{"formula": "RuO3", "sg": "No. 182", "case": "S at the O position, 1 in 18", "xc": "DFT-HSE06", "remark": "doubtful: it includes the strain energy of another functional's geometry", "substitution energy E_sub [eV]": -0.30}
{"formula": "YTaN2", "sg": "No. 166", "case": "La at the Y position, 1 in 7", "xc": "SevenNet-0 (machine-learned potential)", "substitution energy E_sub [eV]": 0.89}
{"formula": "TiNb2Sb", "sg": "No. 131", "case": "Pb at the Sb position, 1 in 8", "xc": "DFT-HSE06", "substitution energy E_sub [eV]": 1.56}
{"formula": "Ti2Pt3Ni3", "sg": "No. 47", "case": "Mn at the Ti position, 1 in 8", "xc": "DFT-PBEsol", "substitution energy E_sub [eV]": 1.71}